## amorphous TiO$_2$ with 4.1 OH per nm², carrying the product of O-H* + MoO$_2$Cl$_2$ → O-MoO$_2$Cl* + HCl, H2 adsorbed, 1.46 nm² cell
optB88-vdW//r²SCAN+rVV10 results
remark: not checked against measurements; one patch of a glass that a learned potential made; the precursor's own reaction is doubtful
molecular ΔE$_{ads}$ (negative for binding): -0.06 eV

## SF$_6$ on O-terminated TiN(111), with 1 ML O in the next-layer N sites and 1/3 of the O atoms capped by H, coverage 1.08 per nm², intact
rev-vdW-DF2 results
remark: not checked against measurements; an idealized termination; at best metastable, as a reacted form is lower in r2SCAN+rVV10
energy of adsorption, negative when adsorption is favorable: -0.22 eV

## freestanding GaN thin film with (11$\bar{2}$0) orientation and 10 cation layers derived from the wurtzite structure (P63mc), at -2% biaxial strain, bare
r²SCAN+rVV10 results
remark: not checked against measurements
average metal–nitrogen bond distance for surface N bonded to 3 cations: 1.87 Å
average net atomic charge (Bader) of surface nitrogen with 3 cation neighbors: -1.53 e

## amorphous In-Zn oxide (In:Zn = 1:2), Zn atom (neighbours O at 1.90, 1.91 and 1.95 Å; H at 1.85 Å; nearest metal In at 3.04 Å; 1.85 Å from the defect) at an O vacancy holding two H (charge +2; as one H on metal and a hydroxyl; the missing O was bonded to 2 In and 2 Zn; nearest metals Zn at 1.9 Å, In at 2.0 Å, In at 2.3 Å, Zn at 3.0 Å and Zn at 3.5 Å)
LAK ΔSCF on r²SCAN geometries results
remark: not checked against measurements; a learned potential made the glass; without the cell's charged background, about 0.2 eV higher per unit of positive charge
ΔE$_B$(Zn 2p) with respect to the pristine-film Zn average: 0.35 eV